An O atom (neighbours Ga at 1.89 Å (which has 3 O), In at 2.14 Å (5 O), In at 2.29 Å (5 O), In at 2.29 Å (6 O); 2.27 Å from the defect) at an O vacancy (charge 0; the missing O was bonded to 2 In and 1 Ga; nearest metals Ga at 1.5 Å, In at 1.6 Å, In at 2.3 Å, In at 3.2 Å and In at 3.5 Å) in amorphous In-Ga-Zn oxide (In:Ga:Zn = 10:1:1) was studied in LAK with a full core hole on r2SCAN geometries (remark: such values missed their lab check; a learned potential made the glass), where its shift of the onset of the O K-edge absorption (relative to the same atom without the defect) equals -0.60 eV and its shift of the centroid of the O K-edge absorption (relative to the same atom without the defect) equals -0.32 eV. Substitutional Mg on the Si site adjacent to a Si-on-N antisite in beta-trisilicon tetranitride (charge 0, spin 1/2, on the N site with 3 Si at a mean 1.73 Å, about Cs symmetry, nucleus: Mg with 3 N at 2.12 to 2.18 Å and 1 Si at 2.45 Å, part of the defect, 2.53 Å from the atom with the most spin) was studied in PBEsol on HSE06 geometries, where its quadrupole coupling eQVzz/h of ²⁵Mg equals -15.5 MHz and its net spin on the atom (in its Voronoi cell) equals 0.129 electrons.